DFT results

Q: What does rev-vdW-DF2 give for neutral La on the Ca site in tetragonal CaLa₂SbN in P4/mmm (relative to the pure elements, supercell of 40 atoms)?
A: The ΔEf is -0.11 eV.

Task: estimate the PBEsol result for a neutral vacancy on the As sublattice (site 3 of 4) in triclinic Zr₇As₄ in P1̄ (supercell size: 44 atoms, chemical potential limit: Zr-rich).
Answer: ΔEf 1.54 eV

Task: estimate the r2SCAN result for a neutral O vacancy (site 1 of 2) in LuH2O2Cl in P21/m (24-atom cell, from the pure elements).
Answer: ΔEf 4.42 eV

Q: What does PBEsol give for neutral Pt on the Ir site in tetragonal Zr₂IrPt₃Si₄ in P4̄m2 (relative to the pure elements, supercell of 40 atoms)?
A: The ΔEf is 0.39 eV.

Task: estimate the PBEsol result for a neutral vacancy on the In sublattice in tetragonal TaNbIn in I4mm (relative to the pure elements, supercell of 27 atoms).
Answer: ΔEf 3.28 eV

Q: What does PBEsol give for neutral Sn on the Ag site (next to 4 Ag, 4 Au and 4 Sn) in monoclinic Au₃Ag₄Sn₂ in C2/m (relative to the pure elements, supercell of 36 atoms)?
A: The ΔEf is 0.33 eV.

Q: What does r2SCAN give for a neutral O interstitial in KCdN3O6 in R3 (33-atom cell, from the pure elements)?
A: The ΔEf is -0.24 eV.

Task: estimate the HSE06 result for a neutral vacancy on the Zr sublattice in hexagonal Zr₃Ta₂Ge₃ in P6₃/mcm (relative to the pure elements, supercell of 32 atoms) (remark: doubtful: it includes the strain energy of another functional's geometry).
Answer: ΔEf 3.30 eV

Task: estimate the r2SCAN result for a neutral vacancy on the As sublattice in tetragonal In₄NPAs₂ in P4̄2m (relative to the pure elements, supercell of 32 atoms).
Answer: ΔEf 1.79 eV

Q: What does PET-MAD-S 1.6 (machine-learned potential) give for a neutral vacancy on the Hf sublattice (site 2 of 2) in hexagonal Hf₄C₂SiGe in P6̄m2 (relative to the pure elements, supercell of 32 atoms)?
A: The ΔEf is 4.06 eV.

Q: What does PET-OMat-S (machine-learned potential) give for neutral Sb on the Ni site in cubic Ni₃Sb in Pm3̄n (supercell size: 32 atoms, chemical potential limit: Ni-rich)?
A: The ΔEf is 1.76 eV.

Q: What does SevenNet-l3i5+D3(BJ) (machine-learned potential) give for neutral interstitial Rb in monoclinic RbNaAgSb in P2₁/m (relative to the pure elements, supercell of 32 atoms)?
A: The ΔEf is 0.44 eV.

Q: What does PBEsol give for a neutral Ni-on-Cu antisite in Sc2HfNiCu2Al3 in Cm (27-atom cell, from the pure elements)?
A: The ΔEf is -0.63 eV.

Task: estimate the MACE-MPA-0 (machine-learned potential) result for a neutral Zn-on-Ti antisite in HfTiZnGa in I-4m2 (32-atom cell, from the pure elements).
Answer: ΔEf 0.56 eV

Q: What does HSE06 give for a neutral Cu vacancy in CuTiZrS4 in Imma (28-atom cell, from the pure elements) (remark: doubtful: it includes the strain energy of another functional's geometry)?
A: The ΔEf is 0.15 eV.

Q: What does PET-OMAD-S (machine-learned potential) give for a neutral vacancy on the Ge sublattice (site 13 of 14) in trigonal SnGe₁₄C in P3m1 (relative to the pure elements, supercell of 48 atoms)?
A: The ΔEf is 1.03 eV.

Task: estimate the MEAM (force field) result for a neutral Zr interstitial in Zr in Fm-3m (27-atom cell, from the pure elements).
Answer: ΔEf 7.16 eV

Task: estimate the r²SCAN+D3(BJ)-ATM result for a neutral vacancy on the Zn sublattice in orthorhombic MgCdZn₂O₄ in Pmm2 (relative to the pure elements, supercell of 32 atoms).
Answer: ΔEf 6.48 eV

Q: What does AM05 give for a neutral vacancy on the La sublattice (12-fold site) in monoclinic La₂Pt₃Zn₂ in P2₁/m (relative to the pure elements, supercell of 28 atoms) (remark: doubtful: it includes the strain energy of another functional's geometry)?
A: The ΔEf is 4.03 eV.

Task: estimate the HSE06+D3(BJ) result for neutral Cl on the N site in triclinic VNCl₄ in P1̄ (relative to the pure elements, supercell of 36 atoms) (remark: doubtful: it includes the strain energy of another functional's geometry).
Answer: ΔEf -1.67 eV

Task: estimate the r²SCAN+rVV10 result for a neutral vacancy on the Zr sublattice in tetragonal ZrRuPdGa in I4̄m2 (relative to the pure elements, supercell of 32 atoms).
Answer: ΔEf 3.50 eV

Task: estimate the r2SCAN result for neutral Ga on the Hf site in tetragonal Sc₂HfGa₅ in I4mm (relative to the pure elements, supercell of 64 atoms).
Answer: ΔEf 1.21 eV

Q: What does HSE06 give for a neutral Sr vacancy in Sr2Pt4Zn3In in P-4m2 (30-atom cell, from the pure elements) (remark: doubtful: it includes the strain energy of another functional's geometry)?
A: The ΔEf is 3.61 eV.

Task: estimate the HSE06 result for a neutral vacancy on the N sublattice (next to 4 Mo and 1 Ta) in orthorhombic Ta₂MoN₃ in Pmc2₁ (relative to the pure elements, supercell of 24 atoms) (remark: doubtful: it includes the strain energy of another functional's geometry).
Answer: ΔEf 0.13 eV